Pd2Ti (#12) was studied in optPBE-vdW, where its computed band gap equals 0.0 eV.
CoNdSb2 (#129) was studied in PBEsol+DMFT (remark: 4f levels left out), where its computed band gap equals 0.0 eV.
Within DD-r2SCANH, K2NaBP2 (C2/m) is found to have a computed band gap of 3.3 eV.
Within HISS+SOC, the (001) face of SnSrF6 (#225) (4.4 Å film) is found to have a computed band gap of 8.8 eV.
Within HSE06, the (11-20) face of Ga3NPSb (#156) (3.7 Å film) is found to have a computed band gap of 2.5 eV.
ordered Zn0.25Hg0.75Se (#8) was studied in PBEsol, where its computed band gap equals 0.0 eV.
The (10-11) surface of YNi6Ge6 (P6/mmm) (3.8 Å film) was studied in PBEsol, where its computed band gap equals 0.0 eV.
The (001) face of Ni3Rh2 (#71) (6.4 Å film) was studied in r²SCAN, where its computed band gap equals 0.0 eV.